Q: What does r2SCAN with spin–orbit coupling give for negative charge carriers (e⁻) in monoclinic ordered HfSe1.5S1.5 (space group Pm) (remark: The undoped crystal's own electrons and holes change the coefficient by 10 μV/K or more up to 10¹⁹ per cm³ at 900 K, and the second set's often at heavier doping and lower temperature too. Those values hang on the gap, and on giving electrons and holes the same relaxation time. r2SCAN usually makes a gap too narrow. HSE06 gives these bands a gap of 1.21 eV)?
A: The Seebeck coefficient α for a doping density of 1e+18/cm³ at 600 K is -663 μV/K, the Seebeck coefficient α for a doping density of 1e+19/cm³ at 600 K is -475 μV/K, the Seebeck coefficient α for a doping density of 1e+20/cm³ at 600 K is -280 μV/K and the Seebeck coefficient α for a doping density of 1e+21/cm³ at 600 K is -99 μV/K.

Task: estimate the r2SCAN with spin–orbit coupling result for electrons in chalcopyrite MgSnAs2 (space group I-42d).
Answer: peak relaxation-time-normalized power factor at 300 K with S at least 100 μV K⁻¹ in absolute value 1.2 ×10¹⁰ W/(m K² s) and peak relaxation-time-normalized power factor at 600 K with S at least 100 μV K⁻¹ in absolute value 3.2 ×10¹⁰ W/(m K² s)

Task: estimate the r2SCAN with spin–orbit coupling result for negative charge carriers (e⁻) in monoclinic indium(III) nitrate (space group Cc) (remark: The electrons are so heavy that they may hop rather than move in bands, which the calculation assumes).
Answer: Seebeck coefficient α for a doping density of 1e+18/cm³ at 900 K -812 μV/K, Seebeck coefficient α for a doping density of 1e+19/cm³ at 900 K -613 μV/K, Seebeck coefficient α for a doping density of 1e+20/cm³ at 900 K -415 μV/K and Seebeck coefficient α for a doping density of 1e+21/cm³ at 900 K -215 μV/K

Task: estimate the r2SCAN with spin–orbit coupling result for p-type conduction in monoclinic hafnium selenite (space group P2_1/c).
Answer: (S²σ/τ)_max at T = 300 K 19 ×10¹⁰ W/(m K² s), (S²σ/τ)_max at T = 600 K 33 ×10¹⁰ W/(m K² s) and (S²σ/τ)_max at T = 900 K 35 ×10¹⁰ W/(m K² s)

Task: estimate the r2SCAN result for rhombohedral CdPdF6 (space group R-3) (at 300 K).
Answer: κph 2.8 W/m-K, lattice thermal conductivity κ_pure of isotopically pure material 2.8 W/m-K, lattice thermal conductivity κL for 100 nm grains 2.2 W/m-K, lattice component of thermal diffusivity 1.1 mm²/s, CV/V 2.54 MJ/(m³ K) and heat-capacity-weighted anharmonic linewidth-to-frequency ratio in percent 4.0

Task: estimate the PBEsol with spin–orbit coupling result for monoclinic Hf2Zr2C3 (space group C2/m).
Answer: Tc (μ* = 0.10) 0.16 K and Tc (μ* = 0.16) 0.00 K

Q: What does r2SCAN+rVV10 give for orthorhombic BaSnS3 (space group Pnma) (at 600 K)?
A: The κph ∥ a is 1.1 W/m-K, the lattice contribution to the b-axis thermal conductivity is 1.9 W/m-K and the lattice thermal conductivity along the c axis is 1.2 W/m-K.

Task: estimate the r2SCAN+U result for monoclinic La2CuFeO6 (space group C2/m) (remark: without LO-TO splitting).
Answer: maximum zone-center phonon frequency (no LO-TO splitting) 620 cm^-1

Q: What does r2SCAN+rVV10 give for Ba2VSe4 (space group P21/m)?
A: The vibrational free energy at 50 K is 23 meV atom⁻¹, the vibrational free energy at 100 K is 16 meV atom⁻¹, the vibrational free energy at 200 K is -12 meV atom⁻¹, the vibrational free energy at 298 K is -50 meV atom⁻¹, the vibrational free energy at 600 K is -213 meV atom⁻¹ and the vibrational free energy at 1000 K is -488 meV atom⁻¹.

Q: What does r2SCAN give for tetragonal TbFe2B2 (space group I4/mmm) (remark: In frozen waves, with the same functional and other k-points, the mode nearest to the one at 322 cm⁻¹ lies at 306, so that frequency is doubtful)?
A: The wavenumber shift per unit pressure of the highest-lying mode is 3.4 cm-1/GPa, the mode gamma of the highest-energy phonon is 0.85 and the B0 is 135 GPa.

Task: estimate the r2SCAN result for cubic MnRh2S4 (space group Fd-3m) (at 600 K).
Answer: κph 13 W/m-K, lattice thermal conductivity κ_pure of isotopically pure material 13 W/m-K, lattice thermal conductivity κL for 100 nm grains 6.4 W/m-K, lattice component of thermal diffusivity 5.8 mm²/s, CV/V 2.24 MJ/(m³ K) and heat-capacity-weighted anharmonic linewidth-to-frequency ratio in percent 1.2

Task: estimate the r2SCAN with spin–orbit coupling result for Ag2Sc2HfS6 (space group P-31m) (remark: The undoped crystal's own electrons and holes change the coefficient by 10 μV/K or more up to 10¹⁸ per cm³ at 900 K, and the second set's often at heavier doping and lower temperature too. Those values hang on the gap, and on giving electrons and holes the same relaxation time. r2SCAN usually makes a gap too narrow. HSE06 gives these bands a gap of 1.82 eV).
Answer: undoped electrical conductivity over relaxation time along the a axis at 600 K 8.9e-05 ×10¹⁸ per Ω m s, undoped electrical conductivity over relaxation time along the a axis at 900 K 0.0092 ×10¹⁸ per Ω m s, intrinsic σ/τ along c at 600 K 0.00011 ×10¹⁸ per Ω m s and intrinsic σ/τ along c at 900 K 0.011 ×10¹⁸ per Ω m s